{"compound": "two-layer pseudowollastonite (CaSiO3)", "space_group": "C2/c", "system": "Sr substituting for Ca (site 2 of 2), 1 in 6", "method": "r²SCAN0", "theoretical widest gap near the Fermi level [eV]": 7.662, "theoretical gap between filled and empty levels [eV]": 7.662}
{"compound": "(11-20)-oriented La3NZn surface", "space_group": "No. 167", "system": "film thickness 3.5 Å", "method": "DFT-r2SCAN", "density of states within about 0.2 eV of the Fermi level [states/eV per atom]": 0.807}
{"compound": "As2NiSrTi", "space_group": "No. 119", "method": "DFT-HSE06", "shear modulus (Hill average) [GPa]": 29.41, "Young's modulus (Hill average) [GPa]": 77.47, "elastic constant C11 [GPa]": 128.4, "elastic constant C12 [GPa]": 50.73, "elastic constant C13 [GPa]": 48.68, "elastic constant C33 [GPa]": 91.72}
{"compound": "(11-20)-oriented NiAs-type niobium(II) sulfide surface", "space_group": "No. 194", "system": "film thickness 8.1 Å", "method": "DFT-HSE06", "work function [eV]": 3.89}
{"compound": "Rb2LiRhH6", "space_group": "P-3m1", "system": "(11-20) surface, 11.8 Å film", "method": "DFT (LDA)", "theoretical band gap [eV]": 2.56}
{"compound": "FeCo5Al6", "space_group": "Cmmm", "system": "(010) surface, 6.0 Å film", "method": "WC", "remark": "doubtful: it includes the strain energy of another functional's geometry", "surface energy [J/m²]": 2.61}
{"compound": "(110)-oriented HgSb2 surface", "space_group": "No. 141", "system": "film thickness 4.1 Å", "method": "DFT-r2SCAN", "surface energy [J/m²]": 0.05}
{"compound": "(110)-oriented CuFePd2 surface", "space_group": "No. 123", "system": "film thickness 3.8 Å", "method": "DFT-PBEsol", "density of states within about 0.2 eV of the Fermi level [states/eV per atom]": 0.938, "spin polarisation near the Fermi level [%]": -63.19, "largest spin moment on one atom [μB]": 3.197}
{"compound": "Ir2Si2Sr", "space_group": "No. 139", "system": "neutral silicon monovacancy (VSi), 45-atom supercell, referenced to the pure elements", "method": "DFT-PBEsol", "formation energy [eV]": 3.61}
{"compound": "AuFe2Pt", "system": "(110)-oriented film, roughly 8 Å in thickness, outermost Au sites occupied by Ag", "method": "PBEsol+DMFT", "largest lasting moment of a d shell in the paramagnet [μB]": 2.855, "largest instantaneous moment of a d shell [μB]": 2.960}
{"compound": "CaNiSi3Sr", "space_group": "No. 189", "method": "DFT-PBEsol", "density of states within about 0.4 eV of the Fermi level [states/eV per atom]": 0.366, "energy of mixing from Ca2NiSi3 and Sr2NiSi3 in the P-62m structure [meV/atom]": -17.54}
{"compound": "Ru2RhCo5", "space_group": "P3m1", "system": "Fe substituting for Ru (site 1 of 2), 12.5% Fe", "method": "SCAN+rVV10", "density of states within about 0.4 eV of the Fermi level [states/eV per atom]": 0.990, "spin polarisation near the Fermi level [%]": -28.72, "net spin moment of the cell [μB]": 40.49, "largest spin moment on one atom [μB]": 2.891}
{"compound": "PtPd12Bi3", "space_group": "P4/mmm", "system": "neutral Pd vacancy (site 3 of 5), 32-atom cell, from the pure elements", "method": "DFT-PBEsol", "formation energy [eV]": 0.73}
{"compound": "(100)-oriented AlAu2Ti5 surface", "space_group": "No. 139", "system": "film thickness 10.0 Å", "method": "DFT-r2SCAN", "work function [eV]": 4.06}
{"compound": "(100)-oriented GaHfPdRu surface", "space_group": "No. 119", "system": "film thickness 10.5 Å", "method": "HSEsol", "density of states within about 0.2 eV of the Fermi level [states/eV per atom]": 0.381}
{"compound": "BiNiZr", "space_group": "No. 63", "method": "rVV10", "lowest optical phonon at the zone centre (negative if imaginary) [cm⁻¹]": 36.19}
{"compound": "N2WZr", "space_group": "No. 187", "system": "neutral tungsten interstitial (W_i), 32-atom supercell", "method": "GAM", "density of states within about 0.4 eV of the Fermi level [states/eV per atom]": 0.407}
{"compound": "iron sesquioxide", "space_group": "No. 167", "system": "germanium replacing oxygen (GeO), 1 out of 24", "method": "DFT-r2SCAN", "density of states within about 0.4 eV of the Fermi level [states/eV per atom]": 0.505, "spin polarisation near the Fermi level [%]": -13.00, "net spin moment of the cell [μB]": 61.1, "largest spin moment on one atom [μB]": 3.866}
{"compound": "CuOSeY", "space_group": "No. 129", "system": "nickel replacing copper (NiCu), 1 out of 8", "method": "DFT-r2SCAN", "net spin moment of the cell [μB]": 1, "largest spin moment on one atom [μB]": 0.735}
{"compound": "ordered PtSe1.8Te0.2", "space_group": "No. 1", "system": "iron replacing platinum (FePt) (site 5 of 5), 1 out of 10", "method": "DFT-r2SCAN", "density of states within about 0.4 eV of the Fermi level [states/eV per atom]": 0.215, "spin polarisation near the Fermi level [%]": -18.01, "net spin moment of the cell [μB]": 1.149, "largest spin moment on one atom [μB]": 1.463}
{"compound": "AlGaNbTi", "space_group": "No. 47", "system": "zinc replacing aluminum (ZnAl), 1 out of 8", "method": "DFT-r2SCAN", "lattice constant a [Å]": 3.902, "lattice constant b [Å]": 4.008, "lattice constant c [Å]": 4.082, "mean distance from the doped site to its 12 nearest neighbours [Å]": 2.821, "change in volume per atom [%]": -0.263}
{"compound": "rhodium tribromide", "space_group": "No. 12", "system": "atomically thin sheet, thickness of 2 layers", "method": "HSE06+D3", "electron affinity [eV]": 4.29}
{"compound": "Ca2Ga4SiZn3", "space_group": "No. 115", "method": "r²SCAN+SOC", "density of states within about 0.4 eV of the Fermi level [states/eV per atom]": 0.229}
{"compound": "BaLiP", "space_group": "No. 187", "system": "neutral lithium monovacancy (VLi), 54-atom supercell, referenced to the pure elements", "method": "PET-OMat-S (machine-learned potential)", "formation energy [eV]": 1.20}
{"compound": "FeCl4", "space_group": "Cmmm", "method": "SCAN+rVV10", "largest spin moment on one atom [μB]": 3.312}
{"compound": "CaVF4", "space_group": "I41md", "system": "O substituting for F (next to 1 Ca and 2 V), 1 in 16", "method": "DFT-HSE06", "lattice constant a [Å]": 7.033, "lattice constant c [Å]": 6.766, "mean distance from the doped site to its 3 nearest neighbours [Å]": 2.032, "change in volume per atom [%]": -1.945}
{"compound": "U2Co2Al", "space_group": "P4/mbm", "system": "(100) surface, 3.5 Å film", "method": "PET-OMat-S (machine-learned potential)", "surface energy [J/m²]": 1.90}
{"compound": "Bi2Pd", "space_group": "Pa-3", "system": "neutral Bi-on-Pd antisite, 24-atom cell, Bi-rich", "method": "MACE-MPA-0 (machine-learned potential)", "formation energy [eV]": 0.70}
{"compound": "HfNW", "space_group": "No. 156", "system": "neutral hafnium monovacancy (VHf), 27-atom supercell, referenced to the pure elements", "method": "r²SCAN+SOC", "formation energy [eV]": 2.82}
{"compound": "monoclinic Ba2BiO6Ta", "system": "ruthenium replacing tantalum (RuTa), 1 out of 4", "method": "DFT-r2SCAN", "lattice constant a [Å]": 10.44, "lattice constant b [Å]": 6.031, "lattice constant c [Å]": 6.088, "mean distance from the doped site to its 6 nearest neighbours [Å]": 1.975, "change in volume per atom [%]": -0.841}
{"compound": "(100)-oriented Ag2S3Si surface", "space_group": "No. 36", "system": "film thickness 5.7 Å", "method": "DFT-PBEsol", "electron affinity [eV]": 3.70}
{"compound": "AgAuMgTi", "space_group": "No. 216", "system": "copper replacing silver (CuAg), 1 out of 8", "method": "BEEF-vdW", "remark": "doubtful: it includes the strain energy of another functional's geometry", "substitution energy [eV]": -0.11}